Calculated properties

TiCuP [Pnma]
functional: DFT-r2SCAN
Ti 3d electron count per atom (filled states): 3.1
mean energy of the filled titanium 3d states measured from the Fermi level: -2.37 eV
Cu 3d electron count per atom (filled states): 9.6
mean energy of the filled copper 3d states measured from the Fermi level: -4.39 eV
P 3p electron count per atom (filled states): 4.0
mean energy of the filled phosphorus 3p states measured from the Fermi level: -5.24 eV

ordered Sr0.5Ca0.5ZnSi [P-3m1]
functional: DFT-r2SCAN
Zn 3d electron count per atom (filled states): 10
mean energy of the filled zinc 3d states measured from the Fermi level: -7.77 eV
Si 3p electron count per atom (filled states): 4.3
mean energy of the filled silicon 3p states measured from the Fermi level: -2.29 eV

Sr2YbOsO6 [P21/c]
functional: DFT-r2SCAN
magnetization M: 0.00 μB/atom

KNaNpCl6 [P-31c], 237Np Mössbauer spectrum
functional: DFT-r2SCAN
Np Mössbauer isomer shift with respect to NpAl2: -5 mm/s

Zr5Mn4In [P4/mmm]
functional: DFT-r2SCAN
free-carrier plasma frequency: 3.31 eV
root mean square (RMS) electron velocity on the Fermi surface: 3.51 ×10⁵ m/s
figure of merit ρ0λ: 17.1 ×10⁻¹⁶ Ω m²
ħω_p,min: 1.17 eV
highest plasma frequency ωp in any direction: 3.97 eV
product of resistivity and electron mean free path along the most favourable axis: 12.1 ×10⁻¹⁶ Ω m²

NiIrZnIn [F-43m]
functional: DFT-r2SCAN
Ni 3d electron count per atom (filled states): 9.0
mean energy of the filled nickel 3d states measured from the Fermi level: -1.83 eV
Ir 5d electron count per atom (filled states): 8.4
mean energy of the filled iridium 5d states measured from the Fermi level: -2.74 eV
Zn 3d electron count per atom (filled states): 10
mean energy of the filled zinc 3d states measured from the Fermi level: -7.45 eV

SrIrAl3 [Imma]
functional: DFT-r2SCAN
avg. Bader vol. (Sr): 20.4 Å^3
avg. Bader vol. (Ir): 49.7 Å^3
avg. Bader vol. (Al): 12.3 Å^3

Au2CuAl [Cm]
functional: DFT-r2SCAN
reflectivity for light of wavelength 450 nm: 54 %
reflectivity for light of wavelength 550 nm: 64 %
reflectivity for light of wavelength 633 nm: 71 %
reflectivity for light of wavelength 650 nm: 72 %

Y2FePuO8 [Cmmm]
functional: r2SCAN+U
conduction-band effective mass: 36.00 mₑ

C12H12BIN8Pb [P-1]
functional: r2SCAN+rVV10 shifted to the HSE06 gap
static index of refraction (electronic only): 1.81
ε∞: 3.27
index of refraction at 589 nm: 1.85
optical anisotropy Δn in the long-wavelength limit: 0.070
birefringence (λ = 589 nm): 0.086
Abbe coefficient: 25

Li3Ce3PuS8 [R-3m]
functional: DFT-r2SCAN
calculated band gap Eg: 0.00 eV

NaZn13 [Fm-3c]
functional: DFT-r2SCAN
imaginary part of the interband dielectric function at 3 eV: 19
imaginary part of the interband dielectric function at 5 eV: 3.1

La2Ni4AgP3 [P-4m2]
functional: DFT-r2SCAN
heat of formation: -0.84 eV atom⁻¹

Ba2CaGa2P4 [C2/m]
functional: r2SCAN+rVV10
calculated derivative of the smallest direct gap with respect to ln V: 1.41 eV
bulk modulus: 50.9 GPa

La2B2C3 [C2/m]
functional: DFT-r2SCAN
average Bader charge of La: 1.84 e
average Bader charge of B: 1.74 e
average Bader charge of C: -2.39 e

La4PtTe2Se [P2/m]
functional: r2SCAN+rVV10
second-order elastic constant C44: 36.9 GPa
second-order elastic constant C55: 38.6 GPa
second-order elastic constant C66: 23.3 GPa
second-order elastic constant C15: -12.0 GPa
second-order elastic constant C25: 17.7 GPa
second-order elastic constant C35: 0.7 GPa